We ran optB88-vdW//r2SCAN+rVV10 on the reaction Si(NCO)4 → Si(NCO)3* + NCO* at a full inhibitor layer of aniline (bound by aniline → C6H6N* + ½ H2; 5.4 per nm²), less one molecule per cell, on clean Cu(111) surface (1.48 nm² supercell) (remark: not checked against measurements; a surface atom is drawn up, over an unknown barrier) and found that its reaction energy with the products still adsorbed, referenced to the separated reactants is 1.35 eV. We ran rev-vdW-DF2//r2SCAN+rVV10 on the reaction MoO2Cl2 → MoO2Cl* + Cl* (opening one of the surface's Si-Ge bonds) on Si0.5Ge0.5(100)-(2×1) slab with one H adsorbed on each atom of the surface dimers (1.22 nm² supercell) (remark: not checked against measurements; one random arrangement of the alloy) and found that its reaction energy with the products still adsorbed, referenced to the separated reactants is -0.14 eV. We ran HSE06-D3(BJ)//r2SCAN+rVV10 on H2 adsorbed on Cu2O(100) with 5.6 bridging OH per nm² (a model of copper's native oxide), carrying the product of O-H* + MoO2(acac)2 → O-MoO2(acac)* + Hacac (1.43 nm² supercell) (remark: not checked against measurements; the precursor's own reaction is doubtful) and found that its molecular adsorption energy (negative if bound) is -0.13 eV. When the reaction C6H11O* + H2O → C6H12O + OH* at a full inhibitor layer of 3-hexyne (bound by hexyne + H* → C6H11*; 2.8 per nm²) on wurtzite-type CoO(0001) surface with a bridging OH coverage of 5.7 nm⁻² (model of the native oxide of Co) (1.40 nm² surface unit cell, gas-phase pressure of 10 Pa) is calculated with transition-state theory on HSE06-D3(BJ)//r2SCAN+rVV10 (remark: r2SCAN+rVV10 missed its lab check on layers' densities and losses; a higher saddle may lie on the way; includes a rearrangement of the surface; the top comes before the co-reactant splits), the Arrhenius activation energy of the reaction from the adsorbed state at 250 °C is 1.31 eV and the common logarithm of the forward reaction rate coefficient (per second, from the adsorbed state) at 250 °C is 0.8. We ran transition-state theory on r2SCAN+rVV10 on the reaction Mo(CO)6 → Mo(CO)5* + CO* at a full inhibitor layer of 2,2,6,6-tetramethyl-3,5-heptanedione (enol) (bound by Hthd → C11H19O2* + ½ H2; 1.7 per nm²) on bare TiN(100) (1.78 nm² cell, gas at 10 Pa) (remark: not checked against measurements; an unconfirmed saddle; with estimated vibrations) and found that its lg(k_rev/s⁻¹), T = 250 °C is 10.6. When bis(ethylcyclopentadienyl)ruthenium adsorbed on a full inhibitor layer of aniline (bound by aniline → C6H6N* + ½ H2; 2.4 per nm²), less one molecule per cell, on bare Ta(110) (1.23 nm² cell) is calculated with transition-state theory on optB88-vdW//r2SCAN+rVV10 (remark: not checked against measurements; with estimated vibrations), the Ea(molecular desorption, 250 °C) in the Arrhenius rate law is 2.31 eV, the log10 of the first-order rate constant for molecular desorption in s⁻¹ at 150 °C is -9.5, the log10 of the first-order rate constant for molecular desorption in s⁻¹ at 250 °C is -4.2 and the log10 of the first-order rate constant for molecular desorption in s⁻¹ at 350 °C is -0.7. When the reaction O-H* + Si3H8 → O-SiH2(SiH3)* + SiH4 on a-HfO2 with a surface OH coverage of 6.7 per nm² (1.19 nm² surface unit cell, gas-phase pressure of 10 Pa) is calculated with transition-state theory on ωB97M-V//r2SCAN+rVV10 (remark: r2SCAN+rVV10 missed its lab check on sticking probabilities; one patch of a glass that a learned potential made; with estimated vibrations), the common logarithm of the forward reaction rate coefficient (per second, from the adsorbed state) at 250 °C is -0.3. We ran r2SCAN+rVV10 on the reaction MoF4(μ-O)* + H2 → MoHF3(μ-O)* + HF on Si(100)-(2×1), with one H on each dimer atom, carrying the product of MoOF4 → MoOF4* (with new covalent bonds, with further changes of bonds) (1.18 nm² supercell) (remark: not checked against measurements; other bonds change too; the precursor's own reaction is doubtful) and found that its reaction energy with the products still adsorbed, referenced to the separated reactants is 0.31 eV, its net reaction energy with reactants and products at infinite separation is 0.69 eV and its ΔE_des (gaseous product) is 0.38 eV. We ran transition-state theory on HSE06-D3(BJ)//r2SCAN+rVV10 on (cyclopentadienyl)tris(dimethylamido)hafnium adsorbed on a full inhibitor layer of (dimethylamino)dimethyl(octyl)silane (bound by SiMe2(nOct)(NMe2) + H* → SiC10H23* + C2H7N; 2.8 per nm²), less one molecule per cell, on a-SiO2 with a surface OH coverage of 4.1 per nm² (1.45 nm² surface unit cell, gas-phase pressure of 10 Pa) (remark: not checked against measurements; a better pose may have been missed; one patch of a glass that a learned potential made; the reference layer relaxed to a lower form; the slab has a lower form; with estimated vibrations) and found that its log10 of the fractional coverage of physisorbed or chemisorbed intact molecules in equilibrium with the gas at 250 °C, not counting reactions is -7.5. We ran transition-state theory on r2SCAN+rVV10 on triisobutylaluminium adsorbed on a full inhibitor layer of aniline (bound by aniline → C6H6N* + ½ H2; 2.7 per nm²), less one molecule per cell, on clean W(110) surface (1.48 nm² supercell) (remark: not checked against measurements; with estimated vibrations) and found that its Ea(molecular desorption, 250 °C) in the Arrhenius rate law is 1.77 eV, its log10(A_des / s⁻¹) for molecular desorption at 250 °C is 19.4, its log10 of the first-order rate constant for molecular desorption in s⁻¹ at 150 °C is -1.7, its log10 of the first-order rate constant for molecular desorption in s⁻¹ at 250 °C is 2.4 and its log10 of the first-order rate constant for molecular desorption in s⁻¹ at 350 °C is 5.1. When triethylaluminium adsorbed on a full inhibitor layer of butanethiol (bound by BuSH → C4H9S* + ½ H2; 5.7 per nm²) on bare Ru(0001) (1.57 nm² cell) is calculated with transition-state theory on optB88-vdW//r2SCAN+rVV10 (remark: not checked against measurements; with estimated vibrations), the log10 of the first-order rate constant for molecular desorption in s⁻¹ at 150 °C is 10.5, the log10 of the first-order rate constant for molecular desorption in s⁻¹ at 250 °C is 11.8 and the log10 of the first-order rate constant for molecular desorption in s⁻¹ at 350 °C is 12.7. When the reaction O-[C5H13O2Si]* + MoCl5 → O-MoCl4* + [C5H13O2Si]Cl at a full inhibitor layer of trimethoxy(propyl)silane (bound by Si(nPr)(OMe)3 + H* → SiC5H13O2* + CH4O; 2.0 per nm²), less one molecule per cell, on amorphous WO3 with 4.1 × 10¹⁴ OH/cm² (model of W native oxide) (1.46 nm² supercell) is calculated with r2SCAN+rVV10 (remark: not checked against measurements; an unconfirmed saddle; one patch of a glass that a learned potential made), the transition-state energy referenced to the reactants at infinite separation is 0.49 eV and the transition-state energy relative to the adsorbed state is 1.43 eV. We ran transition-state theory on optB88-vdW//r2SCAN+rVV10 on triisobutylaluminium adsorbed on a full inhibitor layer of aniline (bound by aniline → C6H6N* + ½ H2; 2.6 per nm²), less one molecule per cell, on clean Mo(110) surface (1.54 nm² supercell) (remark: not checked against measurements; with estimated vibrations) and found that its Ea(molecular desorption, 250 °C) in the Arrhenius rate law is 1.75 eV, its log10 of the first-order rate constant for molecular desorption in s⁻¹ at 150 °C is -1.4, its log10 of the first-order rate constant for molecular desorption in s⁻¹ at 250 °C is 2.6 and its log10 of the first-order rate constant for molecular desorption in s⁻¹ at 350 °C is 5.3. We ran ωB97M-V//r2SCAN+rVV10 on the reaction N-H* + Ru(tmm)(CO)3 → N-Ru(CO)3(tmm·H)* (Ru(tmm)(CO)3 = tricarbonyl(trimethylenemethane)ruthenium) on β-Si3N4(0001) with a mixed termination of Si-H at 6.0 nm⁻² and NH at 6.0 nm⁻² (1.50 nm² supercell) (remark: not checked against measurements) and found that its energy change from isolated reactants to adsorbed products, surface annealed is 0.15 eV. When the reaction C4H9S* → C4H9* + S* at a full inhibitor layer of butanethiol (bound by BuSH → C4H9S* + ½ H2; 5.7 per nm²) on bare Ir(111) (1.59 nm² cell) is calculated with transition-state theory on rev-vdW-DF2//r2SCAN+rVV10 (remark: r2SCAN+rVV10 missed its lab check on layers' densities and losses; with estimated vibrations), the forward activation energy from the Arrhenius equation at 250 °C is 0.64 eV, the log10 of the forward rate constant in s⁻¹ at 250 °C is 7.0 and the log10 of the one-way (forward) rate per site in s⁻¹ at 250 °C, with no reverse reaction is 7.0. We ran transition-state theory on r2SCAN+rVV10 on HfCl4 adsorbed on a full inhibitor layer of butanethiol (bound by BuSH → C4H9S* + ½ H2; 6.5 per nm²), less one molecule per cell, on clean NiAl(110) (0.92 nm² surface unit cell, gas-phase pressure of 10 Pa) (remark: not checked against measurements; the reference layer relaxed to a lower form; with estimated vibrations) and found that its log10 of the fractional coverage of physisorbed or chemisorbed intact molecules in equilibrium with the gas at 250 °C, not counting reactions is -9.8. When the reaction Hf(NMe2)4 → C8H23HfN4* + H* (by C-H scission; Hf(NMe2)4 = tetrakis(dimethylamido)hafnium) at a full inhibitor layer of (dimethylamino)trimethylsilane (bound by SiMe3(NMe2) → SiC5H14N* + H*; 2.7 per nm²) on clean CoSi2(111) terminated by a Si-Co-Si trilayer (1.10 nm² surface unit cell, gas-phase pressure of 10 Pa) is calculated with transition-state theory on rev-vdW-DF2//r2SCAN+rVV10 (remark: not checked against measurements; from a constrained structure, not a true saddle; the final products' energy is unknown; with estimated vibrations), the lg(r_net / s⁻¹) per site, competing pathways excluded, T = 150 °C is -50.3, the lg(r_net / s⁻¹) per site, competing pathways excluded, T = 250 °C is -42.4 and the lg(r_net / s⁻¹) per site, competing pathways excluded, T = 350 °C is -37.0. We ran transition-state theory on optB88-vdW//r2SCAN+rVV10 on the reaction Ru(EtCp)2 → C14H17Ru* + H* (by C-H scission, and then H2O leaves to the gas; Ru(EtCp)2 = bis(ethylcyclopentadienyl)ruthenium) at a full inhibitor layer of pyridine (bound by pyridine → pyridine*; 1.9 per nm²), less one molecule per cell, on disordered RuO2 layer on Ru(0001), with 3.8 OH per nm² (a model of ruthenium's native oxide) (1.57 nm² cell, gas at 10 Pa) (remark: not checked against measurements; a higher saddle may lie on the way; an unconfirmed saddle; its electronic state is in doubt; one patch of a glass that a learned potential made; with estimated vibrations) and found that its Arrhenius activation energy of the reaction from the adsorbed state at 250 °C is 1.49 eV, its common logarithm of the forward reaction rate coefficient (per second, from the adsorbed state) at 250 °C is -0.8, its lg(k_rev/s⁻¹), T = 250 °C is 8.3 and its decadic logarithm of the reaction probability per incident molecule at 250 °C is -6.2. We ran transition-state theory on r2SCAN+rVV10 on the reaction Hf(NMe2)4 → Hf(NMe2)3* + NMe2* (Hf(NMe2)4 = tetrakis(dimethylamido)hafnium) at a full inhibitor layer of (dimethylamino)trimethylsilane (bound by SiMe3(NMe2) → SiC3H9* + C2H6N*; 1.3 per nm²), less one molecule per cell, on bare C54-TiSi2(001) (1.57 nm² cell, gas at 10 Pa) (remark: not checked against measurements; the product can fall back, so it assumes a further step that takes 1 s; the slab has a lower form; with estimated vibrations) and found that its lg(r_net / s⁻¹) per site, competing pathways excluded, T = 150 °C is -1.9, its lg(r_net / s⁻¹) per site, competing pathways excluded, T = 250 °C is -1.3 and its lg(r_net / s⁻¹) per site, competing pathways excluded, T = 350 °C is -0.9. When the reaction Ru(EtCp)2 → C14H17Ru* + H* (by C-H scission; Ru(EtCp)2 = bis(ethylcyclopentadienyl)ruthenium) at a full inhibitor layer of aniline (bound by aniline → C6H6N* + ½ H2; 3.0 per nm²) on clean Rh(111) surface (0.99 nm² surface unit cell, gas-phase pressure of 10 Pa) is calculated with transition-state theory on r2SCAN+rVV10 (remark: not checked against measurements; r2SCAN+rVV10's magnetism here may be an artefact; with estimated vibrations), the lg(k_rev/s⁻¹), T = 250 °C is 10.7 and the decadic logarithm of the reaction probability per incident molecule at 250 °C is -11.6. When the initial uptake of tricarbonyl(trimethylenemethane)ruthenium with no inhibitor on Si(100)-(2×1) with one OH and one H per dimer, the OH all facing the same side of the row, vs. amorphous SiO2 having 4.1 OH per nm² (P_prec = 10 Pa) is calculated with transition-state theory on ωB97M-V//r2SCAN+rVV10 (no better than guessing on published processes) (remark: r2SCAN+rVV10 missed its lab check on sticking probabilities; first steps on ideal surfaces, not a film's selectivity; one patch of a glass that a learned potential made; the reference surface relaxed to a lower form; the slab has a lower form; this approach missed its lab check on selectivity), the log10 uptake-rate ratio, hydroxylated Si vs. SiO2, at 150 °C is -6.7 and the log10 uptake-rate ratio, hydroxylated Si vs. SiO2, at 250 °C is -5.3. We ran optB88-vdW//r2SCAN+rVV10 on the reaction Ru(tmm)(CO)3 → Ru(tmm)(CO)2* + CO* (Ru(tmm)(CO)3 = tricarbonyl(trimethylenemethane)ruthenium) at a full inhibitor layer of 3-hexyne (bound by hexyne → C6H9* + ½ H2; 3.0 per nm²), less one molecule per cell, on clean Pt(111) surface (1.67 nm² supercell) (remark: not checked against measurements) and found that its reaction energy with the products still adsorbed, referenced to the separated reactants is -0.97 eV. When bis(ethylcyclopentadienyl)ruthenium adsorbed on a full inhibitor layer of (dimethylamino)trimethylsilane (bound by SiMe3(NMe2) + H* → SiC3H9* + C2H7N; 2.7 per nm²) on a-MoO3 with 4.1 OH/nm² (Mo native oxide model) (1.46 nm² supercell) is calculated with transition-state theory on optB88-vdW//r2SCAN+rVV10 (remark: not checked against measurements; one patch of a glass that a learned potential made; with estimated vibrations), the Ea(molecular desorption, 250 °C) in the Arrhenius rate law is 0.91 eV, the log10 of the first-order rate constant for molecular desorption in s⁻¹ at 150 °C is 7.4, the log10 of the first-order rate constant for molecular desorption in s⁻¹ at 250 °C is 9.5 and the log10 of the first-order rate constant for molecular desorption in s⁻¹ at 350 °C is 10.9. We ran r2SCAN+rVV10 on the reaction O-H* + MoO2(acac)2 → O-MoO2(acac)* + Hacac (MoO2(acac)2 = bis(acetylacetonato)dioxomolybdenum) on hydroxylated m-ZrO2(-111) with 4.5 bridging OH/nm² (1.33 nm² supercell) (remark: this method missed its lab check on barriers; includes a rearrangement of the surface) and found that its transition-state energy relative to the adsorbed state is 1.00 eV. When the reaction O-H* + Hf(NMe2)4 → O-Hf(NMe2)3* + HNMe2 (Hf(NMe2)4 = tetrakis(dimethylamido)hafnium) on rutile SnO2(110), hydroxylated (terminal OH: 4.7 nm⁻², bridging OH: 4.7 nm⁻²) (1.29 nm² surface unit cell, gas-phase pressure of 10 Pa) is calculated with transition-state theory on rev-vdW-DF2//r2SCAN+rVV10 (remark: this method missed its lab check on sticking probabilities; a lower, reacted state exists; an electron probably moves on adsorption; an upper limit; includes a surface proton's move; no saddle was found; sensitive to the slab's thickness), the lg(r_net / s⁻¹) per site, competing pathways excluded, T = 150 °C is 4.1, the lg(r_net / s⁻¹) per site, competing pathways excluded, T = 250 °C is 4.1, the lg(r_net / s⁻¹) per site, competing pathways excluded, T = 350 °C is 4.0 and the lg(r_net / s⁻¹) per site, competing pathways excluded, T = 450 °C is 4.0. When HfCl4 adsorbed on a full inhibitor layer of butanethiol (bound by BuSH + OH* → C4H9S* + H2O; 5.8 per nm²) on hydroxylated hexagonal La2O3(0001), with 10.0 OH per nm² (1.20 nm² cell) is calculated with transition-state theory on optB88-vdW//r2SCAN+rVV10 (remark: not checked against measurements; the slab has a lower form; the surface has many forms, and lower ones may exist; with estimated vibrations), the log10 of the first-order rate constant for molecular desorption in s⁻¹ at 150 °C is 12.1 and the log10 of the first-order rate constant for molecular desorption in s⁻¹ at 250 °C is 13.0. When bis(ethylcyclopentadienyl)ruthenium adsorbed on a full inhibitor layer of aniline (bound by aniline + OH* → C6H6N* + H2O; 4.9 per nm²), less one molecule per cell, on hydroxylated (0001) face of hexagonal wurtzite ZnO with OH in bridging positions at 5.6 groups per nm² (1.44 nm² supercell) is calculated with transition-state theory on rev-vdW-DF2//r2SCAN+rVV10 (remark: not checked against measurements; the polar slab has an unscreened field; with estimated vibrations), the log10 of the first-order rate constant for molecular desorption in s⁻¹ at 150 °C is 12.5. When the reaction SiMe3(NMe2) → C5H14NSi* + H* (by C-H scission, on the surface's metal atoms; SiMe3(NMe2) = (dimethylamino)trimethylsilane) on bare cubic TaN(100), distorted (1.54 nm² supercell) is calculated with RPBE//r2SCAN+rVV10 (remark: r2SCAN+rVV10 missed its lab check on barriers; a structure isn't fully relaxed; its electronic state is in doubt; the ideal slab's distortion is peculiar to this cell), the transition-state energy relative to the adsorbed state is 0.83 eV and the transition-state energy referenced to the reactants at infinite separation is 1.58 eV. We ran transition-state theory on optB88-vdW//r2SCAN+rVV10 on the reaction WF6 → WF5* + F* at a full inhibitor layer of (dimethylamino)trimethylsilane (bound by SiMe3(NMe2) + H* → SiC3H9* + C2H7N; 2.7 per nm²) on a-Al2O3 with a surface OH coverage of 7.2 per nm² (1.11 nm² surface unit cell, gas-phase pressure of 10 Pa) (remark: not checked against measurements; one patch of a glass that a learned potential made; the slab has a lower form; with estimated vibrations) and found that its common logarithm of the forward reaction rate coefficient (per second, from the adsorbed state) at 400 °C is 0.4. When the reaction Hf(NMe2)4 → C8H23HfN4* + H* (by C-H scission, on the surface's metal atoms; Hf(NMe2)4 = tetrakis(dimethylamido)hafnium) on bare β-Mo2N(001) (1.44 nm² cell) is calculated with rev-vdW-DF2//r2SCAN+rVV10 (remark: r2SCAN+rVV10 missed its lab check on barriers; its electronic state is in doubt; r2SCAN+rVV10's magnetism here may be an artefact; the slab has a lower form), the transition-state energy relative to the adsorbed state is 0.59 eV and the transition-state energy referenced to the reactants at infinite separation is -2.93 eV. We ran transition-state theory on r2SCAN+rVV10 on the reaction Hf(NMe2)4 → C8H23HfN4* + H* (by C-H scission; Hf(NMe2)4 = tetrakis(dimethylamido)hafnium) at a full inhibitor layer of (dimethylamino)trimethylsilane (bound by SiMe3(NMe2) → SiC4H12N* + CH3*; 1.1 per nm²) on bare W-terminated (0001) WC (0.88 nm² surface unit cell, gas-phase pressure of 10 Pa) (remark: not checked against measurements; from a constrained structure, not a true saddle; other bonds change too; with estimated vibrations) and found that its lg(k_rev/s⁻¹), T = 250 °C is 4.9.